Simulation summary

We ran HSE06 on r2SCAN geometries on an O atom (bonded to 3 Ga at 1.85 to 1.95 Å) in amorphous indium gallium oxide with an atomic In:Ga ratio of 1:2 (pristine, quenched model 2) (remark: such values missed their lab check; a learned potential made the glass) and found that its ¹⁷O quadrupole coupling constant (C_Q) is 4.34 MHz.

We ran HSE06 on r2SCAN geometries on an O atom (bonded to 1 In, 1 Ga and 1 Zn; 2.63 Å from the defect) at interstitial H (charge -1; as H on metal; nearest metals Ga at 1.6 Å, Zn at 1.8 Å, Zn at 2.9 Å, Ga at 3.1 Å and Zn at 3.5 Å) in glassy InGaZnO4 (remark: such values missed their lab check; a learned potential made the glass; usually not the lowest form at this charge; includes a lasting rearrangement of the glass) and found that its ¹⁷O quadrupole coupling constant (C_Q) is 4.53 MHz.

We ran r2SCAN on an O atom (bonded to 1 In, 1 Ga and 1 Zn; 3.16 Å from the defect) at an O vacancy (charge 0; the missing O was bonded to 2 In and 2 Zn; nearest metals In at 1.7 Å, Zn at 2.1 Å, In at 2.2 Å, Zn at 2.6 Å and Ga at 3.2 Å) in amorphous In-Ga-Zn oxide (In:Ga:Zn = 3:1:1) (remark: such values missed their lab check; a learned potential made the glass) and found that its ¹⁷O quadrupole coupling constant (C_Q) is 4.64 MHz and its η (EFG) is 0.44.

We ran HSE06 on r2SCAN geometries on an O atom (bonded to 2 In and 1 Zn; 2.93 Å from the defect) at interstitial H (charge -1; as a hydroxyl; nearest metals Ga at 2.3 Å, Zn at 2.4 Å, Zn at 2.5 Å, Zn at 2.5 Å and In at 3.1 Å) in a-InGaZnO (In:Ga:Zn = 1:1:2) (remark: such values missed their lab check; a learned potential made the glass; it may ionize in a larger cell; metals trap two of the electrons, and in HSE06 such forms are almost never as stable as charge +1) and found that its ¹⁷O quadrupole coupling constant (C_Q) is 6.00 MHz.

When an O atom (bonded to 1 In, 1 Ga and 1 Zn; 3.38 Å from the defect) at an O vacancy holding one H (charge +1; as H on metal; the missing O was bonded to 1 In, 1 Ga and 1 Zn; nearest metals Ga at 1.8 Å, In at 2.1 Å, Zn at 2.5 Å, Ga at 2.8 Å and Zn at 3.4 Å) in a-InGaZnO (In:Ga:Zn = 1:2:1) is calculated with HSE06 on r2SCAN geometries (remark: such values missed their lab check; a learned potential made the glass), the ¹⁷O quadrupole coupling constant (C_Q) is 5.21 MHz.

When an O atom (bonded to 4 Ga; to 3 Ga without the defect; 3.09 Å from the defect) at interstitial H (charge -1; as a hydroxyl; nearest metals Ga at 2.6 Å, Ga at 2.6 Å, Ga at 2.8 Å, Ga at 2.8 Å and Ga at 2.9 Å) in glassy Ga2O3 is calculated with LAK on r2SCAN geometries (remark: such values missed their lab check; a learned potential made the glass; metals trap two of the electrons, and in HSE06 such forms are almost never as stable as charge +1; the sign means little, as η is near 1), the ¹⁷O quadrupole coupling constant (C_Q) is -1.87 MHz.

We ran LAK on r2SCAN geometries on an O atom (bonded to 1 In, 1 Ga and 1 Zn; 3.93 Å from the defect) at interstitial H (charge -1; as a hydroxyl; nearest metals Zn at 2.4 Å, Zn at 2.4 Å, Zn at 2.6 Å, Ga at 2.7 Å and Ga at 2.8 Å) in amorphous In-Ga-Zn oxide (In:Ga:Zn = 1:3:6) (remark: such values missed their lab check; a learned potential made the glass; metals trap two of the electrons, and in HSE06 such forms are almost never as stable as charge +1; includes a lasting rearrangement of the glass) and found that its ¹⁷O quadrupole coupling constant (C_Q) is 4.93 MHz.

When an O atom (bonded to 3 In and 1 Ga; 2.84 Å from the defect) at an O vacancy (charge 0; the missing O was bonded to 1 In and 2 Ga; nearest metals Ga at 1.6 Å, Ga at 1.9 Å, In at 2.0 Å, Ga at 3.2 Å and In at 3.2 Å) in amorphous indium gallium oxide with an atomic In:Ga ratio of 3:1 is calculated with HSE06 on r2SCAN geometries (remark: such values missed their lab check; a learned potential made the glass), the ¹⁷O quadrupole coupling constant (C_Q) is -2.27 MHz.